Within ωB97X-D3(BJ), an intermediate of the gas-phase ligand exchange ZrCl4 + BBr3 → ZrBrCl3 + BBr2Cl (singlet, with both the old and the new bonds) is found to have a zirconium–chlorine distance for the bond that the reaction cleaves of 2.70 Å, a Mayer bond order for the zirconium–chlorine bond that undergoes cleavage in the reaction of 0.43, a boron–bromine distance for the bond that the reaction cleaves of 2.05 Å, a Mayer bond order for the boron–bromine bond that undergoes cleavage in the reaction of 0.92, a zirconium–bromine distance for the bond that the reaction forms of 2.80 Å and a Zr–Br Mayer BO (bond made in the reaction) of 0.48.